Computed values

La2Cu3AgGa4 in P-4m2; r2SCAN; bare intraband plasma frequency ħω_p 4.92 eV; smallest principal Drude plasma energy ħω_p 4.37 eV; position of the lowest plasmon resonance 12.93 eV; plasmonic figure of merit −ε′/ε″ at 633 nm 0.41; solar-weighted absorptance of an optically thick sample 36 %; visible light transmittance of a 10 nm film 32 %
copper aluminum hafnium sulfide CuAlHfS4 in Imma; r2SCAN; formation enthalpy -1.29 eV atom⁻¹
ZnNiSnO(PO4)2 in Pnma; r2SCAN+U; valence-band effective DOS at room temperature 2.4e+20 cm^-3; E(VB) − E(VB−1) in the spin channel of the valence-band maximum 0.00 eV; depth of the opposite-spin valence-band top below the VBM 0.56 eV
V-Rh-Pt compound VRhPt in C2/m; r2SCAN; magnetic moment 0.00 μB/atom
yttrium cobalt germanide Y2Co3Ge5 in Ibam; r2SCAN; formation enthalpy -0.53 eV atom⁻¹
Sc6Sn2Sb in P-62m; r2SCAN; magnitude of m_s(Sc) with SOC 0.56 Bohr magnetons; net spin magnetic moment including spin–orbit interaction 5.76 μB per formula unit
MgCo6As2P2 in Amm2; r2SCAN; Co–P nearest-neighbor distance 2.19 angstrom; Co–As nearest-neighbor distance 2.27 angstrom; Mg–P nearest-neighbor distance 2.65 angstrom
Fe-Co-Pt compound FeCo2Pt in I4/mmm; r2SCAN; calculated band gap with SOC 0.00 eV
Zr2As in I4/mmm; r2SCAN; imaginary part of the dielectric constant due to interband transitions at 0.5 eV 72; imaginary part of the dielectric constant due to interband transitions at 0.75 eV 39; imaginary part of the dielectric constant due to interband transitions at 1 eV 35; imaginary part of the dielectric constant due to interband transitions at 1.25 eV 29; imaginary part of the dielectric constant due to interband transitions at 1.5 eV 27; imaginary part of the dielectric constant due to interband transitions at 2 eV 19
CuFeGa2Hf2Ir2 in P-4m2; r2SCAN; density of states at the Fermi energy including spin-orbit interaction 0.49 per eV per atom
barium palladium indium oxide Ba2PdInO6 in Fm-3m; r2SCAN; imaginary part of the dielectric constant due to interband transitions at 0.5 eV 2.1; imaginary part of the dielectric constant due to interband transitions at 0.75 eV 1.4; imaginary part of the dielectric constant due to interband transitions at 1 eV 2.1; imaginary part of the dielectric constant due to interband transitions at 1.25 eV 3.0; imaginary part of the dielectric constant due to interband transitions at 1.5 eV 1.2; imaginary part of the dielectric constant due to interband transitions at 2 eV 3.9
tantalum molybdenum arsenide Ta4MoAs4 in I4/m; r2SCAN; unsigned quadrupole coupling constant (QCC) of Mo 4.31 MHz; highest ν_NQR(Mo) 1.29 MHz; EFG V_zz (As) 10.0 ×10²¹ V/m²; η_Q(As) 0.45; unsigned quadrupole coupling constant (QCC) of As 75.2 MHz; highest ν_NQR(As) 38.9 MHz